First-principles data

formula; symmetry; system; method; remark; a_iso(²⁷Al) [MHz]; axial part b of the aluminum-27 hyperfine interaction (A∥ = A_iso + 2b) [MHz]
wurtzite AlN; -; H interstitial neighboring the N vacancy, charge -1, spin 1/2, about C1 symmetry, nucleus: Al with 4 N at 1.87 to 1.89 Å, 3.08 Å from the atom with the most spin; r2SCAN on HSE06 geometries; the isotropic part lacks core polarization; 22.0; 1.84
α-Al2O3; R-3c, rhombohedral; Al vacancy neighboring a substitutional Si impurity at the Al site, charge 0, spin 1, about C1 symmetry, nucleus: Al with 6 O at 1.82 to 2.00 Å, 1.94 Å from the atom with the most spin; r2SCAN on HSE06 geometries; the isotropic part lacks core polarization; -10.4; 0.50